LaAs2 in P21/c
functional: the RPA on a reaction (on r2SCAN's orbitals)
RPA energy cost of As loss as the elemental solid: 0.10 eV per As atom